First-principles data

amorphous oxide with a metal composition of In:Ga:Zn = 5:1:6, O atom (bonded to 2 In and 2 Zn; 3.82 Å from the defect) at interstitial H (charge -1; as a hydroxyl; nearest metals In at 2.7 Å, Zn at 2.7 Å, Ga at 2.8 Å, Zn at 2.8 Å and Zn at 3.3 Å) / DFT (r2SCAN) (remark: such values missed their lab check; a learned potential made the glass; it may ionize in a larger cell; metals trap two of the electrons, and in HSE06 such forms are almost never as stable as charge +1) / ¹⁷O quadrupolar coupling constant C_Q -2.15 MHz / η (EFG) 0.54
monoclinic HfO<sub>2</sub>, V<sub>O</sub>–Sc<sub>Hf</sub> complex, 3-fold Hf-coordinated O site, mean distance 2.08 Å, total magnetic moment 1 μB for q = 0 and 0 μB for q = -1, metastable configuration for q = -1 / DD-r2SCAN + one-dimensional multiphonon theory with HSE06 coupling (remark: other routes probably dominate; such values missed their lab check badly, and real capture can be far faster) / electron-capture cross section of the 0 charge state at 300 K, direct multiphonon process 6.4e-18 cm²
gaseous RhHCpF / ωB97X-D3(BJ) / dipole moment μ 5.95 D
amorphous oxide of Ga and Zn in the atomic ratio 1:2, Zn atom (bonded to 4 O; 3.53 Å from the defect) at an O vacancy (charge 0; the missing O was bonded to 1 Ga and 2 Zn; nearest metals Zn at 1.3 Å, Ga at 1.6 Å, Zn at 1.7 Å, Zn at 3.4 Å and Ga at 3.5 Å) / DFT (r2SCAN) (remark: not checked against measurements; a learned potential made the glass; with the core hole its sign may differ) / initial-state Zn 1s core-level binding energy shift relative to the Zn average in the defect-free film 0.04 eV / Zn 1s binding energy shift without final-state effects, relative to the same atom in the absence of the defect 0.01 eV
quartz (SiO<sub>2</sub>) in P3<sub>2</sub>21, Zr<sub>Si</sub>–Hf<sub>Si</sub> complex, charge +1, spin 1/2, about C1 symmetry, nucleus: Zr with 6 O at 1.90 to 2.82 Å, part of the defect, 2.19 Å from the atom with the most spin / hybrid DFT (HSE06) / e²qQ/h (⁹¹Zr) -64.2 MHz / quadrupole asymmetry parameter 0.51 / N↑ − N↓ in the atom's Voronoi cell -0.020 electrons / net s-electron spin within the atom's projector augmented-wave sphere -0.004 electrons / site-projected net spin of p character (PAW sphere) -0.001 electrons / d contribution to the site's PAW-sphere spin magnetisation -0.015 electrons
germanium (111), monolayer hydrogen-terminated (one H per top Ge atom), after 4.8 H per nm² are replaced by fluorine, surface area of 1.25 nm² per cell / HSE06//r2SCAN+rVV10 (remark: r2SCAN+rVV10 missed its lab check on level shifts) / highest occupied energy level in the top half of the slab with respect to vacuum -6.58 eV / vacuum-referenced CBM projected on the upper half of the slab -5.47 eV
inward hopping of Cl at the Ru (0001) facet, θ = 1.7 Cl atoms nm⁻², penetration from the preferred surface site to the preferred site 2.15–4.3 Å deep / BEEF-vdW + harmonic transition-state theory on rescaled rev-vdW-DF2 geometries and vibrations (remark: not checked against measurements; rough, as the saddle is mainly a motion of other atoms; the saddle leads to a state with a displaced host atom) / decadic logarithm of the 200 °C rate coefficient in s⁻¹ -82.9 / decadic logarithm of the 300 °C rate coefficient in s⁻¹ -66.4 / decadic logarithm of the 400 °C rate coefficient in s⁻¹ -54.7
missing N atom near the interface of a Si<sub>3</sub>N<sub>4</sub> film on GaN(1-100), z = 0.5 Å into GaN, with z = 0 at interface 2, site surrounded by 3 Ga and 1 Si nearest neighbours / DFT (r2SCAN) (remark: one site in one model; one charge is only metastable; the same calculation in HSE06 missed its lab check) / -1/-2 CTL relative to the GaN VBM 3.51 eV / -1/-3 CTL relative to the GaN VBM 3.49 eV / -2/-3 CTL relative to the GaN VBM 3.46 eV
InGaZnO<sub>4</sub> in R3m, cleavage on the (0001) plane, ordered R3m structure (cation ordering), cleaved where atomic planes are 1.96 Å apart, O-terminated versus Ga/O-terminated surfaces / DFT (r2SCAN) (remark: may depend on the slab's thickness) / unrelaxed W<sub>sep</sub> at large separation 4.363 J/m2
a-SiO<sub>2</sub>/β-Ga<sub>2</sub>O<sub>3</sub>(-201), Si atom (bonded to 4 O at 1.57 to 1.79 Å; 3.3 Å from the defect's centre; 3.6 Å into the amorphous SiO2 from the interface) at an O vacancy (charge +2; 1.3 Å into the amorphous SiO2 from the interface) in a stack / HSE06 ΔSCF (remark: atoms' shifts narrowly missed their lab check; one small model of the interface; includes a wider rearrangement of the stack; atoms move off their sites; the frozen core made Si's shifts 12% too large in test molecules) / Si 2p core-level shift (CLS) referenced to the same atom in the defect-free cell 1.04 eV
Σ7(321)[-111] symmetric tilt GB of CsCl-type RuAl with Mn replacing Ru, GB solute coverage = 3.0 atoms nm⁻² / PBEsol + Landauer transport (remark: the same calculation in r2SCAN missed its lab check on pure metals' clean boundaries; what a magnetic solute adds depends strongly on the functional; may not be converged) / excess specific resistance relative to the clean boundary 0.24 fΩ m² / resistance–area product (RA) 1.31 fΩ m² / mean electron reflection probability 64.1 % / G/A (Landauer) 0.4913 ×10¹⁵ S/m²
Si(110), with one H on each top Si atom, ordered monolayer of the alkene C8H8 (Si-H* + R-CH=CH2 → Si-CH2CH2R*, R = phenyl), 4.79 molecules per nm², 2 per cell / r2SCAN+rVV10 on rev-vdW-DF2 geometries (remark: not checked against measurements) / average reaction energy per adsorbate (uncoated surface and gas as reference, negative = favourable) -1.69 eV
Ag at the Σ9 (114)[1-10] symmetric tilt grain boundary in fcc Rh, GB solute coverage = 0.82 atoms nm⁻² / DFT-PBEsol (remark: the same calculation in r2SCAN missed its lab check) / impurity segregation energy at its preferred segregation site, relative to its preferred site in bulk rhodium (negative if bound) -0.75 eV
gaseous V(tBu)Cl3⁺, triplet, rearranged, cation of: (tert-butyl)trichlorovanadium / ωB97X-D3(BJ) / V Hirshfeld charge 0.44 e / min. signed Hirshfeld charge on one Cl atom -0.07 e / most positive stockholder (Hirshfeld) charge of any Cl atom 0.16 e / Hirshfeld spin population on the V atom 1.85 / lowest Hirshfeld spin population on a single Cl atom 0.01 / highest chlorine atomic spin population (Hirshfeld) 0.04
reaction of ReF<sub>6</sub> with Si<sub>2</sub>H<sub>6</sub> to form Re(SiH<sub>3</sub>)F<sub>5</sub> and SiH<sub>3</sub>F in the gas phase / PBE0-D3(BJ)//ωB97X-D3(BJ) (remark: not checked against measurements; strong spin-orbit coupling is left out) / ΔH<sub>rxn</sub> at 298 K -60.0 kJ mol⁻¹
3C-SiC, point defect Au<sub>Si</sub>, 3C polytype, charge -2, spin 1/2, about Cs symmetry, nucleus: Si with 4 C at 1.84 to 1.91 Å, 1.84 Å from the atom with the most spin, mean of 2 alike / DD-PBE0 on HSE06 geometries (remark: the isotropic part lacks core polarization) / Fermi-contact hyperfine coupling a for silicon-29 15.2 MHz / silicon-29 dipolar hyperfine coupling constant (A∥ − A<sub>iso</sub>)/2 -0.27 MHz
Ti<sub>2</sub>AlN in P6<sub>3</sub>/mmc, point defect Pd<sub>i</sub> / DFT (r2SCAN) / Pd Bader charge -3.09 e / local magnetic moment on Pd 0 Bohr magnetons / trace of the relaxation volume tensor 14.7 Å3 / minimum Pd-Al distance 2.24 Å / minimum Pd-Ti distance 2.82 Å
clean MgO(100) slab, ligand transfer O* + CH3COCl → O-CO(CH3)* + Cl*, which hands Cl to a top Mg atom (originally bonded to 5 O), surface area of 1.41 nm² per cell / transition-state theory on rev-vdW-DF2//r2SCAN+rVV10 (remark: not checked against measurements) / log10(rate/s⁻¹) per free site, from the gas at 1 Torr and 150 °C 3.0 / log10(rate/s⁻¹) per free site, from the gas at 1 Torr and 250 °C 2.5 / log10(rate/s⁻¹) per free site, from the gas at 1 Torr and 350 °C 2.2 / log10 of the rate constant (s⁻¹) from the adsorbed state at 150 °C 10.5 / log10 of the rate constant (s⁻¹) from the adsorbed state at 250 °C 10.7 / log10 of the rate constant (s⁻¹) from the adsorbed state at 350 °C 10.9
beta-Ga<sub>2</sub>O<sub>3</sub> in C2/m, point defect P<sub>O</sub>, 3-fold Ga-coordinated O site, mean distance 1.91 Å, total magnetic moment 1 μB for q = 0 and 0 μB for q = -1 / DFT (r2SCAN) (remark: one charge is never the lowest (negative U); this method missed its lab check) / acceptor ionization energy (0/-) 1.98 eV / (0/-) thermodynamic transition level below the conduction band edge 1.04 eV
4-cation-layer (0001) free-standing slab of La<sub>2</sub>O<sub>3</sub> in the hexagonal P-3m1 phase, 2×2, each face 1 × (O → 2 F) per 53 Å² cell, cell for indices 3.9 × 3.9 × 6.1 Å / HSE06 on r2SCAN+rVV10 geometries (remark: this method missed its lab check; it may have no barrier to the lower form; only metastable; the k-mesh can miss a band edge) / ionization energy from the bulk VBM at the surface with the higher vacuum level 6.39 eV / ionization energy from the bulk VBM at the surface with the lower vacuum level 6.32 eV
gaseous Si(SH)3, name: tris(sulfanyl)silicon / G0W0@ωB97X-D3(BJ)//ωB97X-D3(BJ) (remark: not checked against measurements) / electron binding energy of occupied level 13, numbered downward from the highest with degenerate levels taken together 23.6 eV
InAlP2 (P-4m2) with Ge on 1.56% of the P sites (3.4×10²⁰ cm⁻³), ordered alloy, periodic array of neutral dopants, at the undoped r2SCAN lattice, no spin-orbit coupling / DFT (r2SCAN) (remark: not checked against measurements) / energy of the conduction valley at 0.21 along Γ→Z above the CBM, undoped host 0.134 eV / doping-induced change in the separation from the CB minimum of the conduction valley at 0.21 along Γ→Z 0.001 eV / energy of the R-point conduction-band valley above the conduction-band minimum (undoped host) 0.267 eV / change on doping of the conduction-band valley energy at R relative to E<sub>C</sub> 0.003 eV
Si at the Σ11 (332)[1-10] STGB of Cu (fcc), sitting substitutionally on Cu positions, solute excess counted as 3.34 solute atoms per nm² / LAK + Landauer transport (remark: the same calculation in r2SCAN missed its lab check on pure metals' clean boundaries; may not be converged) / excess specific resistance relative to the clean boundary 0.103 fΩ m² / resistance–area product (RA) 0.290 fΩ m² / mean electron reflection probability 24.5 % / G/A (Landauer) 0.8461 ×10¹⁵ S/m²
the aqueous cleavage of the Si-O bond of Si(NH2)(OH)2-OSiH3 (a cluster model of silicon oxynitride) by HF with HCl, 3 further explicit waters, etchant at 1 mol/L, its parts already together, associative path / r2SCAN-D4/SMD//B3LYP-D4 (remark: this method missed its lab check) / relative Gibbs energy of the pre-reactive complex (25 °C, separated reactants as zero) -29.0 kJ mol⁻¹ / ΔG of TS1 for Si-F bond formation at 25 °C with respect to the separate reactants -15.8 kJ mol⁻¹ / relative free energy ΔG of the adduct IM1 at 25 °C (separated reactants taken as zero) -53.4 kJ mol⁻¹ / ΔG‡(TS2, H transfer) measured from the separated reactants at 25 °C -30.0 kJ mol⁻¹ / Gibbs free energy change from the separated reactants to the second intermediate, an adduct, at 25 °C -27.6 kJ mol⁻¹ / Gibbs free energy of TS3 (Si-O bond cleavage) relative to the separated reactants at 25 °C -10.5 kJ mol⁻¹